{"formula": "NiRuSi4", "sg": "R-3m", "xc": "SevenNet-0 (machine-learned potential)", "remark": "without LO-TO splitting", "highest zone-center phonon frequency [cm-1]": 263}
{"formula": "AlB3N2P2", "sg": "P3m1", "xc": "PET-OMat-S (machine-learned potential)", "formation energy [eV/atom]": -0.53}
{"formula": "ordered Hf0.25Zr0.75O2", "sg": "Amm2", "case": "+0.5% biaxial strain in the (010) plane", "xc": "HSE06@PBE", "computed band gap [eV]": 6.17}
{"formula": "SnWO5", "sg": "I4mm", "xc": "LDA", "volume [Å³/atom]": 18.5}
{"formula": "Nb2Pb4O9", "sg": "P-3m1", "xc": "RPBE", "computed band gap [eV]": 2.40}
{"formula": "GaSrGeH", "sg": "P3m1", "case": "+1% biaxial strain in the (10-10) plane", "xc": "r2SCAN", "energy relative to the unstrained cell [meV/atom]": 1.000, "mean in-plane stress, positive in tension [GPa]": 1.088}
{"formula": "CaCu5-type lanthanum pentanickel", "sg": "P6/mmm", "xc": "LDA", "density of states within about 0.2 eV of the Fermi level [states/eV per atom]": 1.002, "spin polarisation near the Fermi level [%]": -22.91, "largest spin moment on one atom [μB]": 0.283}
{"formula": "Sc2Ge2Te5", "sg": "P-3m1", "case": "at 8 GPa", "xc": "rev-vdW-DF2", "remark": "doubtful: the gap is so narrow that the bands may be crossed or inverted", "computed band gap [eV]": 0.08}